Calculated properties

GGA-PBEsol predicts that the neutral point defect Sc_i in Hf1 Sb1 Sc1 [P4/nmm] (24-atom simulation cell, with respect to the elemental phases) has a formation energy E_f of 2.81 eV.
r²SCAN gives Pd substituting for Pb in rock-salt PbSe [Fm-3m] (1 in 16) a total spin magnetic moment of the cell of 2 Bohr magnetons and a highest spin magnetic moment among all atomic sites of 0.926 Bohr magnetons.
PET-MAD-S 1.6 (machine-learned potential) gives Hg2 S1 Te2 Zn1 [P3m1] a V/N of 29.9 A^3/atom.
MACE-MPA-0 (machine-learned potential) gives the point defect Sb_Hg in Hg2 Se7 Zn5 [Imm2] (1-in-4 replacement) an energy of substitution of 1.24 eV.
GGA-PBEsol predicts that Ag4 Hg3 Se9 Sn2 [P1] has a unit cell dimension a of 7.387 Å, a b of 7.400 Å and a lattice parameter c of 10.45 Å.
SevenNet-l3i5 (machine-learned potential) predicts that Pb4 Se3 [C2/m] has a V/N of 31.3 A^3/atom.
MGGAC predicts that a free-standing 2D crystal of As2 Cu1 Se1 [P3m1] (1-layer slab) (remark: doubtful) has a workfunction of 4.49 eV.
PBEsol+SOC gives the (100) surface of NpIr2Si2 [P4/nmm] (4.1 Å film) (remark: not the ground state; doubtful: the run may have ended in a false, metastable or unconverged electronic or spin state) a DOS near EF (about ±0.2 eV) of 1.371 states/eV per atom, a highest spin magnetic moment among all atomic sites of 2.969 Bohr magnetons and a magnitude of the largest atomic orbital magnetic moment of 2.770 Bohr magnetons.
r²SCAN gives the (11-20) surface of ScHfN2 [R-3m] (7.9 Å film) a DOS near EF (about ±0.2 eV) of 0.447 states/eV per atom.
LDA predicts that Cu2 Ni1 Sn4 [R-3m] has a DOS near EF (about ±0.4 eV) of 0.413 states/eV per atom.
HSE predicts that the neutral point defect V_As (next to 4 Al) in Al5 As2 In1 N4 [R3] (48-atom supercell) has a theoretical widest band gap in the vicinity of the Fermi level of 1.444 eV and a theoretical energy gap between occupied and unoccupied states of 0.000 eV.
rev-vdW-DF2 predicts that Cr2Ga2Se5S [Cm] has a V/N of 21.8 A^3/atom.
r²SCAN gives the point defect Bi_Sn in Ir1 Sn2 Zr6 [P-62m] (1-in-6 replacement) an energy of substitution of 0.28 eV.
GGA-PBEsol gives the (11-20) surface of Co2NiSi3 [P-3m1] (7.8 Å film) a surface energy γ of 1.14 J m⁻².
BEEF-vdW gives the (110) surface of Ti4TaRu3Al2 [P4mm] (4.3 Å film) a DOS near EF (about ±0.2 eV) of 0.910 states/eV per atom.
HSE gives Cl substituting for Te (site 1 of 3) in Hg6SeTe5 [P2] (1 in 10) (remark: doubtful: it includes the strain energy of another functional's geometry) an energy of substitution of 0.04 eV.